| Formula | Symmetry | Theory | Remark | Mean electron effective mass [electron masses] |
|---|---|---|---|---|
| triclinic Cd4At7Cl | P1 | WC | - | 0.18 |
| orthorhombic Hf2N2Se | Immm | GGA-PBEsol | doubtful | 0.40 |
| orthorhombic CaO3 | Aea2 | r2SCAN+D4 | - | 1.39 |
| Sr2CaBN3 | P4/mmm | rev-vdW-DF2 | - | 0.31 |
| rhombohedral LiMnCl3 | R-3 | HSE | doubtful | 2.20 |
| orthorhombic Ca2HfThBr12 | Pmm2 | rVV10 | - | 1.15 |
| trigonal Al2GaB3N6 | P31m | LAK | - | 0.64 |
| monoclinic GaS | C2/m | GLLB-SC | - | 0.35 |